Calculated properties

HfAuCu [P4/nmm] | HSE06 | average volume per atom 16.9 Å^3/atom
trigonal Sn5Si2C [P3m1], under 4 GPa | PBEsol | average volume per atom 24.2 Å^3/atom
rhombohedral ScInAl2N4 [R3m], +0.5% equibiaxial strain in (0001) | GAM | average volume per atom 10.5 Å^3/atom
tetragonal PtNi4 [I4/m], -1.5% [110] uniaxial strain | SevenNet-0 (machine-learned potential) | average volume per atom 11.8 Å^3/atom
tetragonal BaMgAsF [P4/nmm] | vdW-DF2 | average volume per atom 25.0 Å^3/atom
trigonal CdPbSeTe [P3m1], under 4.5 GPa | LDA | average volume per atom 28.0 Å^3/atom
hexagonal ordered Si0.5Ge0.5 [P63mc] | r2SCAN+SOC | average volume per atom 21.3 Å^3/atom
tetragonal Ta2CO [P4/mmm] | r2SCAN+rVV10 | average volume per atom 11.0 Å^3/atom
hexagonal Hf2S [P63/mmc], +0.75% equibiaxial strain in (0001) | MACE-MPA-0 (machine-learned potential) | average volume per atom 19.8 Å^3/atom
antiperovskite Sr3SnO, +0.8% [001] uniaxial strain | optPBE-vdW | average volume per atom 27.8 Å^3/atom
Ru2CoAl4 [R-3m] | PBEsol | average volume per atom 14.0 Å^3/atom
orthorhombic GaAlIn2SbAs3 [Pmm2] | WC | average volume per atom 26.8 Å^3/atom
trigonal ordered Sc0.5Al0.5N [P3m1], under 10 GPa | PBEsol | average volume per atom 11.1 Å^3/atom
YAgSSe [Cmm2], +1.5% uniaxial strain along [010] | PBEsol | average volume per atom 22.3 Å^3/atom
monoclinic Zn5Se3STe [Cm], -1% equibiaxial strain in (001) | Stillinger-Weber (force field) | average volume per atom 23.2 Å^3/atom
tetragonal MnAl [P4/mmm] | mBEEF (remark: doubtful) | average volume per atom 13.9 Å^3/atom